When Li3TaO4 [Pmma] is calculated with LDA (remark: doubtful: it includes the strain energy of another functional's geometry), the ΔE relative to the Pmn21 configuration is 99.52 meV/atom.